Simulation summary

K2NbI4Br2 (space group C2/m, monoclinic) / r²SCAN+rVV10 / ΔE_f -1.2 eV atom⁻¹
KCmSiSe4 (space group P2_1, monoclinic) / r²SCAN+rVV10 / ΔE_f -1.4 eV atom⁻¹
Cu2AlSe2S (space group Cc) / DFT (r2SCAN) / ΔE_f -0.6 eV atom⁻¹
RbEuZnS3 (space group Cmcm, orthorhombic) / r²SCAN+rVV10 / ΔE_f -1.6 eV atom⁻¹
Cs2MgTe2 (space group Ibam, orthorhombic) / r²SCAN+rVV10 / ΔE_f -1.3 eV atom⁻¹
Ca2PuHfN4 (space group P2/m) / DFT (r2SCAN) / ΔE_f -1.6 eV atom⁻¹
Sc2Mn2Co15 (space group R-3m, rhombohedral) / DFT (r2SCAN) / ΔE_f -0.1 eV atom⁻¹
V12Al3Sn (space group Pmmm, orthorhombic) / DFT (r2SCAN) / ΔE_f -0.2 eV atom⁻¹
Sr3Rh4Si4 (space group Immm, orthorhombic) / DFT (r2SCAN) / ΔE_f -0.8 eV atom⁻¹
Heusler Ru2TiAl (space group Fm-3m, cubic) / DFT (r2SCAN) / ΔE_f -0.8 eV atom⁻¹
Gd2PdPt3Sn2 (space group P3m1) / DFT (r2SCAN) / ΔE_f -1.0 eV atom⁻¹
CoAs2Te2O10 (space group P-1, triclinic) / r²SCAN+U / ΔE_f -1.3 eV atom⁻¹